First-principles data

HSE06 on r²SCAN geometries run on an extra Ga atom in amorphous La2Si2O7, mean over cells' lowest sites (remark: not checked against measurements; a learned potential made the glass) finished: transition level above valence band (+3/+1) = 3.67 eV, transition level above valence band (+1/0) = 4.67 eV
r2SCAN run on amorphous In-Ga-Zn-O (In:Ga:Zn = 1:1:2), Ga atom (bonded to 5 O at 1.87 to 2.06 Å), defect-free, quenched sample 8 (remark: such values missed their lab check; a learned potential made the glass) finished: quadrupole coupling C_Q of ⁷¹Ga = -5.0 MHz, field-gradient asymmetry η = 0.46
LC-ωPBE-D3(BJ)/SMD//B3LYP-D4 run on Si-O cleavage by aqueous HO2⁻ (O-O bond preserved) in a Si(OH)F2-OSi(OH)3 cluster representing SiO2, 3 further explicit waters, etchant at 1 mol/L, an alternative to the lowest path found, associative path (remark: this method missed its lab check) finished: Gibbs energy barrier at 25 °C (largest rise from the reactants or any minimum reached first) = 88.5 kJ/mol
r2SCAN run on rhombohedral BTO, magnesium in an interstitial position (remark: a lower state may be missing) finished: unpaired electrons (charge +2) = 0.0, unpaired electrons (charge +1) = 1